First-principles data

According to DFT-LDA, CuZn₃O₄ (C2/m, No. 12) has a calculated band gap of 0.00 eV.
According to HSE06@PBE, BaPbSn2O6 (P4/mmm) (at 5 GPa) has a calculated band gap of 3.26 eV.
According to HSE06@PBE, GeZrO₃ (Amm2, No. 38) has a calculated band gap of 3.53 eV.
According to GGA-PBEsol, WMo (Cmmm, No. 65) (+2.4% biaxial strain in the (100) plane) has a calculated band gap of 0.00 eV.